Computed values

- monoclinic Mn-Al compound MnAl₂ (space group C2/c): DFT-r2SCAN energy of formation -0.2 eV per atom
- orthorhombic AlZnSbSe (space group Pca2₁): r²SCAN+rVV10 energy of formation -0.5 eV per atom